When NaCaBi (P-62m) is calculated with r2SCAN meta-GGA, the mean atomic volume is 30.3 Å^3/atom.
We ran r2SCAN+rVV10 on the (0 1 0) face of orthorhombic Hg₂ZnSe₂S (Cmc2₁, No. 36) and found that its γ_surf is 0.37 J/m^2.
We ran r2SCAN meta-GGA on orthorhombic CdZn₂S₃ (Imm2, No. 44) (temperature: 300) and found that its largest eigenvalue of κ_lat (r2SCAN, phonon BTE, T = 300 K) is 13.91 W m⁻¹ K⁻¹, its r2SCAN-BTE orientationally averaged lattice thermal conductivity at room temperature in the isotopically pure limit is 13.71 W m⁻¹ K⁻¹, its 4ph scattering rate Γ_4ph normalised by the total rate for heat-carrying modes at room temperature (BTE with r2SCAN force constants) is 17.5 %, its phonon mean-free-path at a normalised accumulated thermal conductivity of 0.5 at room temperature (Peierls–Boltzmann equation, r²SCAN) is 201.3 nm, its lattice contribution to the thermal conductivity along a at room temperature (Boltzmann transport, r2SCAN functional) is 13.91 W m⁻¹ K⁻¹ and its lattice thermal conductivity along the b axis at room temperature (BTE, r2SCAN) is 11.91 W m⁻¹ K⁻¹.
We ran Boltzmann equation in the hybrid HSE06 on Ba2Sc2O5 (Pbam) (temperature: 300) and found that its direction-averaged lattice thermal conductivity κ_lat at room temperature from the HSE06 phonon BTE is 3.75 W m⁻¹ K⁻¹, its κL along the lowest-κ direction at room temperature (HSE06, BTE) is 3.44 W m⁻¹ K⁻¹, its ratio of κL along the most conductive direction to that along the least conductive at room temperature (Boltzmann transport, HSE06) is 1.24, its average phonon linewidth-to-frequency ratio at room temperature from the Boltzmann transport equation with HSE06 is 2.77 % and its off-diagonal share of the lattice thermal conductivity at room temperature in an HSE06 BTE calculation is 12.64 %.